vdW-DF-C09 predicts that trigonal ordered CuAl$_{0.5}$Ga$_{0.5}$O$_2$ in P312 (remark: doubtful: it includes the strain energy of another functional's geometry) has a total-energy difference E − E(ordered P$\bar{3}$m1) of -3.118 meV per atom.